Computed values

DFT-PBEsol gives Ca8N4Se [F-43m, #216] a Poisson's ratio (Voigt–Reuss–Hill average) of 0.399. HISS gives TiMnCoSn [F-43m, #216] a Poisson's ratio (Voigt–Reuss–Hill average) of 0.218, a longitudinal sound velocity vl (polycrystalline) of 6.814 km s⁻¹, an isotropic aggregate VS of 4.090 km s⁻¹ and a Debye temperature (elastic) of 568.0 K.